## one P atom interacting with a free-standing 1H-WS2 monolayer containing one V_S on its top face, at the transition state for permeation
r2SCAN+rVV10 results
remark: bonds of the sheet break open; new bonds form within the sheet; a lower path may be missing
computed Γ-point energy gap E_g in a supercell with 80 sheet atoms: 0.43 eV

## Ge-H scission by NH2O⁻ (aq., Ge(SiH3)3-H cluster for SiGe), with 3 extra explicit water molecules and 1 M etchant, via an associative route
B3LYP-D4/C-PCM results
remark: this method missed its lab check; ωB97M-V's barriers for Ge and SiGe are far above those from measured etch rates
Gibbs free energy at 25 °C of the upper point relative to the lower point (points taken from the ωB97M-V barrier): 129.4 kJ mol⁻¹